First-principles data

At the HSE level, the (011) surface of AgMnSnS4 (space group Imma) (ending in Ag over 3 S, from the bulk band edges) shows an ionization potential (IP) of 6.8 eV.
According to HSE, MgBeO2(110) (space group No. 33) (top layer O, then Be, O and Mg, from the bulk band edges) has an ionization potential (IP) of 7.4 eV.
According to r²SCAN, Sr2RhRuO6(10-14) (space group No. 148) (top layer half a plane of O, then half a plane of O and Sr2RhRuO2, from the bulk band edges) has an ionization potential (IP) of 5.2 eV.
According to r²SCAN, SrPt4Ag(100) (space group No. 216) (top layer half a plane of Ag, then 2 Pt) has a surface relaxation Δz of the outer Ag atoms (relative to the slab center, outward positive) of -0.40 Å.
At the r²SCAN level, Tm2Pt(001) (space group No. 62) (top layer Tm, then Pt) shows a surface relaxation Δz of the outer Tm atoms (relative to the slab center, outward positive) of -0.02 Å.
According to r²SCAN, GaAl3N4(100) (space group No. 31) (top layer Al2N2, then GaAlN2, from the bulk band edges) has an ionization potential (IP) of 6.2 eV.
According to r2SCAN+U, MgNiO3(010) (space group No. 62) (top layer O, then Ni, from the bulk band edges) has an electron affinity (EA) of 7.2 eV.
According to r²SCAN, sulfur on the oxygen site neighboring titanium on the hafnium site (SO–TiHf) in baddeleyite-type HfO2 (remark: S_O–Ti_Hf(+6) may not be converged; the host may rearrange around S_O–Ti_Hf(+6)) has a metastable transition level (6+/5+) above Ev of 0.80 eV.
According to HSE, arsenic on the silicon site neighboring carbon on the silicon site (AsSi–CSi) in low quartz (SiO2) (remark: the host may rearrange around As_Si–C_Si(-1)) has an association energy (positive = bound) for As_Si′ + C_Si^{×} → (As_Si–C_Si)′ of 1.47 eV.
At the HSE level, KCuO2(100) (space group No. 63) (top layer KCuO2, then KCuO2, from the bulk band edges) shows an ionization potential (IP) of 5.6 eV.
According to r²SCAN, Ba2Cd(HPO4)2(H2PO4)2(100) (space group No. 14) (top layer HO (out of HO2), then H, half a plane of O, half a plane of O, P, O (out of HO2) and H, from the bulk band edges) has an electron affinity (EA) of 2.4 eV.
According to r2SCAN+rVV10 with HSE06 band edges, a missing cesium atom (VCs) in Cs2Ac2ZrSe6 (space group No. 12) (remark: further charges may be stable) has a number of unpaired electrons in the +1 charge state of 0.00, a number of unpaired electrons in the 0 charge state of 1 and a number of unpaired electrons in the -1 charge state of 0.00.
At the r²SCAN level, the (112) surface of Sr2ZnMoO6 (space group I4/m) (ending in 2 O over O, from the bulk band edges) shows an electron affinity (EA) of 4.0 eV.
At the r2SCAN with HSE06 band edges level, nitrogen on the oxygen site (NO) in H-type La2Si2O7 (crystallographic site 2i, (x, y, z) = (0.3, 0.9, 0.98)) shows an emission bandwidth at 300 K for electron capture by a center of charge 0 of 0.80 eV.
At the r²SCAN level, TlP5(010) (space group No. 26) (top layer Tl, then P) shows a surface formation energy of 0.1 J m⁻².
According to HSE, HoFeO3(001) (space group No. 62) (top layer 2 O, then O, from the bulk band edges) (remark: 4f levels left out) has an ionization potential (IP) of 6.6 eV.
At the r²SCAN level, Ca3Pd7Si4(001) (space group No. 12) (top layer Si, then PdSi and, on the other side, top layer Pd, then Ca) shows a γ_avg of 1.21 J m⁻² and a mean direction-averaged surface stress (tensile positive) of -0.3 N/m.
According to HSE, Ba3Al2As4(011) (space group No. 62) (top layer Ba, then As, from the bulk band edges) has an electron affinity (EA) of 1.3 eV.
At the DD-RSH-CAM level, fluorine on the sulfur site (FS) in Ba5Se4S (space group No. 71) shows a donor level (1+/0) above Ev of 3.45 eV and a donor level (1+/0) below Ec of 0.04 eV.
At the r²SCAN level, Bi3NbO7(110) (space group No. 20) (top layer half a plane of O, then Bi, Bi, half a plane of O and O, from the bulk band edges) shows an ionization potential (IP) of 5.1 eV.
At the r²SCAN level, the (114) surface of D023 ZrAl3 (space group I4/mmm) (ending in ZrAl3 over ZrAl3) shows an average surface stress (fxx + fyy)/2 (positive in tension) of 1.8 N/m.
According to r2SCAN with HSE06 band edges, lanthanum on the calcium site (LaCa) in monoclinic CaGa2O4 (Wyckoff position 4e (-0.0, 0.21, 0.13), at the chemical potential limit most favorable to the defect) has a midgap formation energy of -0.99 eV.
According to HSE, Be2Sn2AsP3(100) (space group No. 5) (top layer half a plane of P, then BeSn, from the bulk band edges) has an electron affinity (EA) of 4.2 eV.
At the HSE level, the (10-12) surface of NiAs-type MgTe (space group P63/mmc) (ending in Te over 2 Mg, from the bulk band edges) shows an electron affinity (EA) of 3.8 eV.